| crystal | case | theory | remark | result |
|---|---|---|---|---|
| ZnSe | V$_\text{Se}$ center, μ$_{tot}$(q = +1) = 1 μB, μ$_{tot}$(q = 0) = 0 μB | DD-r²SCAN | one charge is never the lowest (negative U); one vibration describes it poorly; such values missed their lab check | effective phonon energy (charge +1, along the +1/0 configuration coordinate) 8 meV; Huang Rhys factor (charge 0, from the geometry of charge +1) 100; effective phonon energy (charge 0, along the +1/0 configuration coordinate) 13 meV; emission width at 0 K (electron capture at charge +1) 0.19 eV |
| otherwise hydrogen-terminated Si(001) 2x1 surface with rebonded SB-type steps | reaction Br* + H* → HBr(g) (recombinative desorption) at the two atoms of the upper terrace's last dimer (Si-Br and Si-H), in-plane supercell area 4.73 nm² | rev-vdW-DF2//r²SCAN+rVV10 | not checked against measurements; a structure isn't fully relaxed | reaction energy (to the separated products) 2.79 eV |